compound & symmetry & case & theory & result \\
\hline
Ag$_{2}$AuGe & F$\bar{4}$3m & keeping the Li$_{2}$AuGe lattice & DFT-PBEsol & near-Fermi-level density of states (DOS, window half-width ≈ 0.2 eV) 0.233 states/eV per atom; mean Fermi velocity ⟨v$_{F}$⟩ 9.036 10⁵ m/s \\
BaRh2 & Fd-3m & on the lattice of BaPt2 & LDA (VWN) & near-Fermi-level density of states (DOS, window half-width ≈ 0.2 eV) 1.424 states/eV per atom \\
fluorite-type cobalt disilicide & Fm$\bar{3}$m & +2% [110] uniaxial strain, lateral dimensions fixed & DFT (LDA) & near-Fermi-level density of states (DOS, window half-width ≈ 0.2 eV) 0.343 states/eV per atom; mean Fermi velocity ⟨v$_{F}$⟩ 7.385 10⁵ m/s; strain energy 4.847 meV/atom; tension-positive uniaxial stress 6.266 GPa \\
Cu$_{2}$TaTi & Pmmm & keeping the TiTaAl$_{2}$ lattice & DFT-PBEsol & near-Fermi-level density of states (DOS, window half-width ≈ 0.2 eV) 1.097 states/eV per atom; mean Fermi velocity ⟨v$_{F}$⟩ 3.677 10⁵ m/s; Drude ħω_p (rms average over x, y and z) 5.731 eV; direction-averaged ρλ 6.905 10⁻¹⁶ Ω m² \\